Computed values

Within HSE06 at r2SCAN's lattice, a F_i-C_i pair in 4H-SiC (4H, q = -2, Cs symmetry) (remark: further local modes may be missing) is found to have a C–C bond length at the defect of 1.439 angstrom and a mean F–Si distance (defect F to 3 Si neighbours) of 1.917 angstrom.

Within r2SCAN, a C_O-C_O pair in monoclinic ZrO2 (defect charge +1, O site with CN = 3, C1 point symmetry) is found to have a C–C bond length at the defect of 1.294 angstrom and a net spin magnetic moment of 1 μ_B.